{"compound": "Al2Ca3As4 (100)", "space_group": "C2/c", "method": "r2SCAN+rVV10", "surface energy [J m-2]": 0.81}
{"compound": "V4SiC3", "space_group": "P6_3/mmc", "method": "r²SCAN", "compression modulus [GPa]": 253}
{"compound": "Pt2GeO6", "space_group": "P4_2/mnm", "method": "r²SCAN", "theoretical density [g cm⁻³]": 9.96, "cohesive energy per atom [eV/atom]": 4.59}
{"compound": "Ag2Pt", "space_group": "P-3m1", "method": "r²SCAN", "magnetic moment [μ_B/atom]": 0.00}
{"compound": "AlGa2N3", "space_group": "Cmc2_1", "system": "temperature: 600, bands: hse06, carriers: holes, doping: 19", "method": "strained cells' stresses (r2SCAN)", "P-wave modulus (AMSET input) [GPa]": 362}
{"compound": "InCd3CuS5 (001)", "space_group": "P1", "method": "r²SCAN", "remark": "may be polar", "surface energy [J m-2]": 0.50}
{"compound": "Sc2NiIn8", "space_group": "P4/mmm", "method": "r²SCAN", "r²SCAN fraction of the positive part of CTE(300 K) compensated by modes with γi < 0 [%]": 0.00, "fully quasi-harmonic mean linear thermal expansivity at room temperature computed with r2SCAN [×10⁻⁶ K⁻¹]": 20.3, "tensile modulus × squared mean CLTE (300 K, r2SCAN) [J/(m³ K²)]": 23.3}
{"compound": "Ti2ON", "space_group": "R-3m", "method": "G0W0 from r2SCAN", "inelastic lifetime τ of 2 eV electrons in the G0W0 approximation [fs]": 2.8, "mean free path for inelastic scattering of 2 eV electrons at the G0W0 level [nm]": 0.6, "mean free path for inelastic scattering of 5 eV electrons at the G0W0 level [nm]": 0.2, "τh at 2 eV (G₀W₀) [fs]": 3.0, "inelastic scattering length of holes at 2 eV in the G0W0 approximation [nm]": 1.8}
{"compound": "t-zirconia (102)", "method": "r2SCAN+rVV10", "surface energy [J m-2]": 1.49, "observed": "ZrO2 (tetragonal, P42/nmc): mean surface energy 0.9 J/m² (nanostructure, surface enthalpy, nanocrystalline samples, area from XRD crystallite size, oxide melt solution calorimetry)"}
{"compound": "MnNaK2O4", "space_group": "P2_1/m", "method": "r2SCAN+U", "theoretical density [g cm⁻³]": 2.83, "E_compound − E_competing phases [meV/atom]": -14}
{"compound": "Bi5S7", "space_group": "C2/m", "method": "r²SCAN", "minimum plasma frequency over polarization directions [eV]": 1.27, "principal plasma energy ratio ħω_p,mid/ħω_p,max": 0.85, "solar absorptivity of a planar surface [%]": 62, "visible light transmission (VLT) at 10 nm film thickness [%]": 36, "localized surface plasmon resonance quality factor −ε1/ε2 at 633 nm": 0.00, "633 nm reflectivity [%]": 36}
{"compound": "ordered Mg0.25Zn0.75Te", "space_group": "I-42m", "method": "strained cells' levels (r2SCAN, without spin-orbit coupling)", "hole deformation potential Ξh [eV]": 1.3}